According to DFT (r2SCAN), the (110) surface of rutile-type ZrO2 in P42/mnm has a r2SCAN energy change on adsorption of H2 without dissociation of -0.22 eV.
According to DFT (r2SCAN), ZnTa2C in #194 has a volume of 14.2 Å^3/atom.
At the DFT (r2SCAN) level, CaHf(PO4)2 in C2/m shows a volume of 13.1 Å^3/atom.
At the hybrid DFT (HSE06) level, TaLaBa2O6 in #12 shows a calculated min. direct gap of 5.20 eV.
According to a search for surface states (r²SCAN), tetragonal GaAgS2 (remark: may differ on a face or cut of like energy) has a calculated extent of unoccupied surface states into the band gap of 0.00 eV, a calculated extension of filled surface states into the gap from the valence band edge of 0.00 eV and a calculated energy range of the band gap covered by surface states of 0.00 eV.
According to r²SCAN+U, Ga2V4O9 in C2/c has a calculated min. direct gap of 1.00 eV.
According to derived from HSE06, and from the study of doping limits (r²SCAN, against HSE06's band edges), Sc2GeTe4 in C2/m has an energy difference between the n-type and p-type doping limits of -0.30 eV.
According to DFT (r2SCAN), the As interstitial (As_i) in ordered Hf0.8Ti0.2N in #166 (remark: with the framework broken) has an E_bind (single As interstitial) of -6.78 eV.
At the hybrid DFT (HSE06) level, Mg5CaP4 in #164 shows a magnetization M of 0.00 μ_B/atom.
At the r²SCAN with spin-orbit coupling level, ordered Cd0.25Zn0.75Te in #215 shows a Δ_SO (r2SCAN+SOC) of 0.855 eV, a r2SCAN spin splitting at the valence band maximum of 0.000 meV, a r²SCAN spin-splitting energy ΔE at the CBM of 0.000 meV, a r²SCAN linear spin-splitting constant α_CBM of 0.00 eV Å and a proportion of Rashba-type spin texture at the CB edge calculated with r²SCAN of 0.00 %.
At the DFT (r2SCAN) level, Ru3Sc5 in #193 shows a calculated band gap of 0.00 eV.
According to r²SCAN+U, ZnNiMnO4 in Imma has an E_f of -1.69 eV/atom.
According to r²SCAN+rVV10, a (101)-oriented BiBaCs surface in #62 has a surface energy per unit area of 0.37 J/m^2.
In the lab, LaTe (Fm-3m) shows a bulk modulus of 60.6 GPa. According to DFT (PBEsol), NaCl-type LaTe has a bulk modulus of 62 GPa.
At the r²SCAN+rVV10 level, Ga2TlSc5 in #140 shows a volume of 21.6 Å^3/atom.
At the hybrid DFT (HSE06) level, Co10Ge3O16 in #166 shows a calculated band gap of 3.31 eV.
At the DFT (r2SCAN) level, the (20-21) surface of LaPt2B in P6222 shows a surface energy per unit area of 1.38 J/m^2.
According to DFT (r2SCAN), Ni2LaGe3 in #139 has a ρ of 7.48 g cm⁻³, a decomposition energy (negative if stable) of 62 meV/atom, a cohesive energy of the solid of 4.71 eV/atom and a N(E_F) of 0.51 per eV per atom.
At the a learned potential, on slabs that it relaxed and DFT didn't level, C6H8N4 in #33 shows a weighted surface energy ⟨γ⟩ from the Wulff construction (slabs optimised with an ML potential, not with DFT) of 0.20 J/m^2, a percentage area of the dominant form in the equilibrium habit, from slabs optimised with a machine-learned interatomic potential and not DFT of 27 %, a flatness of the Wulff polyhedron based on surface slabs relaxed only with a machine-learned force field of 1.23, an elongation of the equilibrium crystal shape from slabs relaxed with a machine-learned potential rather than DFT of 1.472 and an equilibrium morphology sphericity (slabs optimised by ML potential, not by DFT) of 0.91.
At the DFT (r2SCAN) level, Pt2Pd2Fe in #12 shows an average formation energy E_f for a vacancy set of 1.24 eV.
According to DFT (r2SCAN), Ti7ZrSr8O24 in #107 has a magnetization M of 0.00 μ_B/atom.
At the DFT (PBEsol) level, the (0001) surface of CrTi2O6 in P-31m shows a surface energy per unit area of 0.57 J/m^2.
According to r²SCAN+rVV10, a (100)-oriented C6ON4 surface in #14 has a surface energy per unit area of 0.11 J/m^2.
At the PBEsol with ACBN0's U's level, calcite-type VBO3 shows a ⟨U_p⟩ (ACBN0, most electronegative anion) of 8.5 eV.